Computed values

Within DFT-HSE06, Na3MoCl6 in P-31c is found to have a highest Mo on-site moment magnitude within atom-centered spheres of 2.13 μ_B.

Within r²SCAN+rVV10, Tl3Na2KBr6 in No. 12 is found to have a hole effective mass at 16° from [10−1] of 0.52 mₑ, a mh* along b of 1.7 mₑ and a hole effective mass at 26° from [101] of 2.0 mₑ.

Within r²SCAN+rVV10, TaCuRb2S4 in No. 70 is found to have an electron band mass of 2.70 mₑ.

Within DFT-r2SCAN, β-UO2(SO4) in P21/c is found to have a bulk modulus of 27 GPa.